r²SCAN run on Hf3Ru3SiAs2(11-21) surface (space group P-62m) finished: surface energy = 1.56 J/m²